Cd2ZrF8 (space group I-42m, no. 121); r2SCAN0; net spin moment: 0.00 μB per atom
Mn4P2S (space group I-4m2, no. 119); r2SCAN+rVV10; net spin moment: 0.00 μB per atom
Co8Al (space group I4/mmm); r²SCAN; net spin moment: 1.53 μB per atom
Ba2CrWO6 (space group I4/mmm, no. 139); r2SCAN+U (remark: the magnetic order is undecided); net spin moment: 0.00 μB per atom
Hf2Ta2O9 (space group P1, no. 1); HSE06; net spin moment: 0.00 μB per atom
Cd3U2Cl12 (space group P-3, no. 147); r2SCAN+rVV10 (remark: the magnetic order is undecided); net spin moment: 0.00 μB per atom
FrBaCrF5 (space group I4/mmm, no. 139); r2SCAN+U+rVV10; net spin moment: 0.00 μB per atom
PtGeTe (space group P21/c, no. 14); r2SCAN+rVV10; net spin moment: 0.00 μB per atom